DFT results

[r²SCAN on HSE06 geometries] orthorhombic Si₂N₂O (Cmc2₁), nearest-neighbor F_{O}–Hᵢ pair, charge -1, spin 1/2, about Cs symmetry, nucleus: N with 3 Si at 1.71 to 1.79 Å, 1.79 Å from the atom with the most spin, mean of 2 alike (remark: this charge is never the stable one): quadrupole coupling eQVzz/h of ¹⁴N = -2.28 MHz, net spin on the atom (in its Voronoi cell) = 0.040 electrons